Computed values

Task: estimate the GGA-PBEsol result for P2SiTa in Amm2.
Answer: density of states within about 0.2 eV of the Fermi energy 0.426 states/eV per atom, Fermi-surface average of vF 4.164 10⁵ m/s, G_VRH 71.05 GPa, E_VRH 183.5 GPa, isotropically averaged Drude plasma energy 4.034 eV and (ρλ)_avg over directions 15.13 10⁻¹⁶ Ω m²

Task: estimate the LDA result for Ta5Rh in P4/mmm (+1% biaxial strain in the (001) plane).
Answer: density of states within about 0.2 eV of the Fermi energy 0.832 states/eV per atom

Q: What does HSE06+D3(BJ) give for SW2 in P4/nmm?
A: The density of states within about 0.2 eV of the Fermi energy is 0.506 states/eV per atom.

Task: estimate the PBEsol+SOC result for Fe2GeTa in Fm-3m.
Answer: density of states within about 0.2 eV of the Fermi energy 0.674 states/eV per atom, largest local magnetic moment (spin contribution) 0.591 μ_B and highest atom-resolved orbital moment mL in absolute value 0.006 μ_B

Task: estimate the LDA (VWN) result for Au2RuTi in P4/mmm.
Answer: density of states within about 0.2 eV of the Fermi energy 0.432 states/eV per atom and Fermi-surface average of vF 2.221 10⁵ m/s

Q: What does HSE give for CuO2Y2 in I4/mmm (lattice parameters set to Y2AuO2 values)?
A: The density of states within about 0.2 eV of the Fermi energy is 0.164 states/eV per atom.

Q: What does LDA give for AuIn in I41/amd?
A: The density of states within about 0.2 eV of the Fermi energy is 0.394 states/eV per atom.

Q: What does HSE12s+SOC give for AuPtSi2Sr in I-4m2?
A: The density of states within about 0.2 eV of the Fermi energy is 0.368 states/eV per atom.

Q: What does r²SCAN+rVV10 give for TaTiW3 in I4mm?
A: The density of states within about 0.2 eV of the Fermi energy is 0.866 states/eV per atom.

Task: estimate the r²SCAN+rVV10 result for ordered Ta0.75Nb0.25Rh in I4/mmm.
Answer: density of states within about 0.2 eV of the Fermi energy 0.748 states/eV per atom

Task: estimate the LDA result for Se2TaTe2Zr in P3m1 (lattice parameters set to ZrPtSe2Te2 values).
Answer: density of states within about 0.2 eV of the Fermi energy 0.584 states/eV per atom

Q: What does GGA-PBEsol give for VMn2 in I4/mmm?
A: The density of states within about 0.2 eV of the Fermi energy is 1.144 states/eV per atom and the Fermi-surface average of vF is 3.157 10⁵ m/s.

Q: What does HSE give for Mg3Si2 in P4/mbm?
A: The density of states within about 0.2 eV of the Fermi energy is 0.232 states/eV per atom.

Q: What does BEEF-vdW give for AgNiSc2 in P4/mmm?
A: The density of states within about 0.2 eV of the Fermi energy is 0.833 states/eV per atom and the Fermi-surface average of vF is 3.941 10⁵ m/s.

Q: What does HSE give for B2Rh3Sc in P6/mmm?
A: The density of states within about 0.2 eV of the Fermi energy is 0.283 states/eV per atom, the G_VRH is 118.5 GPa, the E_VRH is 305.6 GPa, the elastic stiffness constant C11 is 397.6 GPa, the elastic stiffness constant C12 is 143.9 GPa and the elastic stiffness constant C13 is 183.1 GPa.

Q: What does HSE give for NbSbZr in I4/mmm ((100) biaxial strain, ε = +2%)?
A: The density of states within about 0.2 eV of the Fermi energy is 0.500 states/eV per atom, the energy difference ΔE with respect to the unstrained lattice is 5.879 meV per atom and the average of the two in-plane principal stresses (tension taken as positive) is 2.553 GPa.